Computed values

1. hexagonal SnCoCuMn₂Ge [P6̄m2], 1 + 1 superlattice: PET-OMat-S (machine-learned potential) single-crystal elastic constant C44 21.90 GPa, frequency of the highest optical mode at Γ in the computed cell 262.7 1/cm, Poisson's ratio from the Hill-averaged bulk and shear moduli 0.354, polycrystalline P-wave velocity 4.276 km/s, transverse elastic wave velocity in the polycrystal 2.035 km/s, Debye temperature Θ_D from the average sound velocity 281.7 K
2. hexagonal MoB₂ [P6₃/mmc]: PET-MAD-S 1.6 (machine-learned potential) single-crystal elastic constant C44 203.4 GPa, frequency of the highest optical mode at Γ in the computed cell 886.2 1/cm, Poisson's ratio from the Hill-averaged bulk and shear moduli 0.183, polycrystalline P-wave velocity 8.503 km/s, transverse elastic wave velocity in the polycrystal 5.294 km/s, Debye temperature Θ_D from the average sound velocity 830.7 K [lab value: MoB2 (phase not stated): Debye temperature = 534 K (calorimetric, low-temperature heat capacity)]
3. CrMoN2 [P-3m1]: MACE-MPA-0 (machine-learned potential) single-crystal elastic constant C44 196.8 GPa, Poisson's ratio from the Hill-averaged bulk and shear moduli 0.298, polycrystalline P-wave velocity 9.188 km/s, transverse elastic wave velocity in the polycrystal 4.927 km/s, Debye temperature Θ_D from the average sound velocity 780.0 K
4. trigonal Hg₄CdZnS₂Te₄ [P3m1], 1 + 1 superlattice: Stillinger-Weber (force field) single-crystal elastic constant C44 17.12 GPa
5. trigonal NiCoAsP [P3̄m1], 2 + 2 superlattice: SevenNet-0 (machine-learned potential) single-crystal elastic constant C44 37.67 GPa, Poisson's ratio from the Hill-averaged bulk and shear moduli 0.412, polycrystalline P-wave velocity 5.430 km/s, transverse elastic wave velocity in the polycrystal 2.105 km/s, Debye temperature Θ_D from the average sound velocity 301.4 K
6. hexagonal VTa₂N₃ [P6̄]: SevenNet-0 (machine-learned potential) single-crystal elastic constant C44 73.08 GPa, frequency of the highest optical mode at Γ in the computed cell 571.6 1/cm
7. tetragonal CrTiN₂ [P4/mmm]: PET-OMat-S (machine-learned potential) single-crystal elastic constant C44 104.8 GPa, Poisson's ratio from the Hill-averaged bulk and shear moduli 0.243, polycrystalline P-wave velocity 8.246 km/s, transverse elastic wave velocity in the polycrystal 4.806 km/s, Debye temperature Θ_D from the average sound velocity 756.4 K
8. rhombohedral PbSiSn₂ [R3m]: PET-OMAD-S (machine-learned potential) single-crystal elastic constant C44 12.16 GPa, frequency of the highest optical mode at Γ in the computed cell 303.0 1/cm
9. hexagonal FeMnNi₂ [P6̄m2], 1 + 1 superlattice: SevenNet-l3i5 (machine-learned potential) single-crystal elastic constant C44 53.00 GPa, Poisson's ratio from the Hill-averaged bulk and shear moduli 0.297, polycrystalline P-wave velocity 5.809 km/s, transverse elastic wave velocity in the polycrystal 3.119 km/s, Debye temperature Θ_D from the average sound velocity 469.7 K
10. HfSn3Se8 [R-3m]: MACE-MPA-0 (machine-learned potential) single-crystal elastic constant C44 14.31 GPa, frequency of the highest optical mode at Γ in the computed cell 190.4 1/cm, Poisson's ratio from the Hill-averaged bulk and shear moduli 0.259, polycrystalline P-wave velocity 2.956 km/s, transverse elastic wave velocity in the polycrystal 1.686 km/s, Debye temperature Θ_D from the average sound velocity 183.5 K
11. trigonal ZrHf₂CN₂ [P3m1]: PET-OMat-S (machine-learned potential) single-crystal elastic constant C44 164.0 GPa
12. MnCoNi [I4mm]: MEAM (force field) single-crystal elastic constant C44 85.93 GPa, frequency of the highest optical mode at Γ in the computed cell 258.6 1/cm, Poisson's ratio from the Hill-averaged bulk and shear moduli 0.327, polycrystalline P-wave velocity 5.685 km/s, transverse elastic wave velocity in the polycrystal 2.882 km/s, Debye temperature Θ_D from the average sound velocity 427.7 K
13. hexagonal WS₂ [P6₃/mmc]: optB88-vdW single-crystal elastic constant C44 14.07 GPa, Poisson's ratio from the Hill-averaged bulk and shear moduli 0.227
14. trigonal YLuO₃ [P3m1]: MACE-MPA-0 (machine-learned potential) single-crystal elastic constant C44 83.50 GPa, frequency of the highest optical mode at Γ in the computed cell 493.3 1/cm, Poisson's ratio from the Hill-averaged bulk and shear moduli 0.357, polycrystalline P-wave velocity 5.316 km/s, transverse elastic wave velocity in the polycrystal 2.506 km/s, Debye temperature Θ_D from the average sound velocity 354.6 K
15. VTaO4 [I-4m2]: CHGNet 0.3.0 (machine-learned potential) single-crystal elastic constant C44 24.04 GPa, frequency of the highest optical mode at Γ in the computed cell 542.1 1/cm, Poisson's ratio from the Hill-averaged bulk and shear moduli 0.377, polycrystalline P-wave velocity 5.436 km/s, transverse elastic wave velocity in the polycrystal 2.418 km/s, Debye temperature Θ_D from the average sound velocity 348.1 K
16. tetragonal Pt₃Co₃Mo₂ [P4̄m2]: EAM (force field) single-crystal elastic constant C44 100.5 GPa, frequency of the highest optical mode at Γ in the computed cell 237.1 1/cm
17. trigonal PtTiSe₂Te₂ [P3m1], 1 + 1 superlattice: PET-MAD-S 1.6 (machine-learned potential) single-crystal elastic constant C44 11.41 GPa, Poisson's ratio from the Hill-averaged bulk and shear moduli 0.260, polycrystalline P-wave velocity 2.800 km/s, transverse elastic wave velocity in the polycrystal 1.595 km/s, Debye temperature Θ_D from the average sound velocity 180.0 K
18. trigonal Cr₂VNbTi₂N₆ [P3̄m1], 2 + 2 superlattice: PET-OMat-S (machine-learned potential) single-crystal elastic constant C44 150.7 GPa, Poisson's ratio from the Hill-averaged bulk and shear moduli 0.289, polycrystalline P-wave velocity 8.236 km/s, transverse elastic wave velocity in the polycrystal 4.486 km/s, Debye temperature Θ_D from the average sound velocity 705.2 K
19. Hg4TeSSe2 [P3m1], 1 + 1 superlattice: DFT-PBEsol (remark: doubtful) single-crystal elastic constant C44 11.59 GPa, Poisson's ratio from the Hill-averaged bulk and shear moduli 0.389, polycrystalline P-wave velocity 2.875 km/s, transverse elastic wave velocity in the polycrystal 1.227 km/s, Debye temperature Θ_D from the average sound velocity 133.7 K
20. trigonal ordered Ba₀.₅Sr₀.₅PtAs₀.₅P₀.₅ [P3̄m1], 2 + 2 superlattice: PET-OMat-S (machine-learned potential) single-crystal elastic constant C44 25.26 GPa
21. HfCrN2 [P-3m1]: PET-OMat-S (machine-learned potential) single-crystal elastic constant C44 116.7 GPa, frequency of the highest optical mode at Γ in the computed cell 515.9 1/cm, Poisson's ratio from the Hill-averaged bulk and shear moduli 0.267, polycrystalline P-wave velocity 6.205 km/s, transverse elastic wave velocity in the polycrystal 3.497 km/s, Debye temperature Θ_D from the average sound velocity 525.9 K
22. tetragonal Pt₂PdFe [P4/mmm]: MACE-MPA-0 (machine-learned potential) single-crystal elastic constant C44 114.3 GPa, frequency of the highest optical mode at Γ in the computed cell 206.4 1/cm, Poisson's ratio from the Hill-averaged bulk and shear moduli 0.315, polycrystalline P-wave velocity 4.718 km/s, transverse elastic wave velocity in the polycrystal 2.450 km/s, Debye temperature Θ_D from the average sound velocity 331.8 K
23. TiMoS4 [P-6m2]: GFN1-xTB (tight binding) (remark: doubtful: it relaxed to a cell whose proportions differ from the given one's by over 8%) single-crystal elastic constant C44 3.66 GPa
24. tetragonal TiNbSrBaO₆ [P4/mmm], 2 + 2 superlattice: SevenNet-0 (machine-learned potential) single-crystal elastic constant C44 70.51 GPa